DFT results

Calculations on SnWS4 (Imma) with DFT (r2SCAN) yield a DOS near EF (about ±0.4 eV) of 0.346 states/eV per atom. Calculations on ScRe6Ge6 (P6/mmm) (in the ScMn6Ge6 lattice) with DFT-LDA yield a DOS near EF (about ±0.4 eV) of 0.585 states/eV per atom. Calculations on AlB2P3 (P3m1) with DFT (r2SCAN) yield a DOS near EF (about ±0.4 eV) of 0.145 states/eV per atom. Calculations on Ta3NbCr2N6 (Pm) (spins ferromagnetic) with DFT (r2SCAN) yield a DOS near EF (about ±0.4 eV) of 0.370 states/eV per atom, a spin polarization around the Fermi energy of 59.86 % and a highest spin magnetic moment among all atomic sites of 1.957 μ_B. With DFT (PBE), we obtain for SnSi5C3Ge3 (P3m1) a DOS near EF (about ±0.4 eV) of 0.128 states/eV per atom. With DFT (PBE), we obtain for TiRuIr2Si8 (Cmmm) (at a pressure of 12 GPa) a DOS near EF (about ±0.4 eV) of 0.302 states/eV per atom. Calculations on VSiC2 (P3m1) with RPBE yield a DOS near EF (about ±0.4 eV) of 0.416 states/eV per atom, a spin polarization around the Fermi energy of 18.86 % and a highest spin magnetic moment among all atomic sites of 0.631 μ_B. Calculations on Co3Ni2Si10 (R-3m) with DFT-LDA yield a DOS near EF (about ±0.4 eV) of 0.209 states/eV per atom. Calculations on Zr2Pt3S2Se8 (P-3m1) (+3.6% uniaxial strain along [11-20]) with PBE+D3(BJ) yield a DOS near EF (about ±0.4 eV) of 0.201 states/eV per atom, an energy relative to the unstrained structure of 9.958 meV/atom and an applied uniaxial stress (σ > 0 for tension) of 4.139 GPa. Calculations on Ta3CN2 (P63/mmc) with DFT (PBE) yield a DOS near EF (about ±0.4 eV) of 0.367 states/eV per atom. Calculations on Nb7Co6 (R-3m) (+1.5% biaxial strain in the (0001) plane) with RPBE yield a DOS near EF (about ±0.4 eV) of 1.125 states/eV per atom. With PBE+D3, we obtain for BaLa2Cu2O6 (I4/mmm) a DOS near EF (about ±0.4 eV) of 0.194 states/eV per atom. With optB88-vdW, we obtain for AuCuSn2 (P3m1) ((0001) biaxial strain, ε = -1.2%) a DOS near EF (about ±0.4 eV) of 0.345 states/eV per atom, an energy relative to the unstrained structure of 2.966 meV/atom and a mean in-plane normal stress in the tension-positive convention of -1.615 GPa. Calculations on W3SnS3Se5 (P3m1) with rSCAN yield a DOS near EF (about ±0.4 eV) of 0.141 states/eV per atom. With WC, we obtain for InCuO (P4222) a DOS near EF (about ±0.4 eV) of 0.304 states/eV per atom. Calculations on SbNb2AsO10 (Pm) (in the SbNb2VO10 lattice) with DFT (PBE) (remark: doubtful) yield a DOS near EF (about ±0.4 eV) of 0.112 states/eV per atom.